DFT results

At the MACE-MPA-0 (machine-learned potential) level, LiLaNiSi (F-43m) (remark: without LO-TO splitting) shows a highest optical phonon frequency at Γ of 406 1/cm.
At the rev-vdW-DF2 level, SnTeSe (P-3m1) shows a density of electronic states g(E) within roughly 0.4 eV on either side of the Fermi level of 0.508 states/eV per atom.
At the r²SCAN level, rhombohedral Cd1 La1 Pd2 (R-3m) shows a calculated band-gap energy of 0.00 eV.
According to vdW-DF-C09, tetragonal Mn3 Ta5 (P4/mmm) has a calculated band-gap energy of 0.00 eV.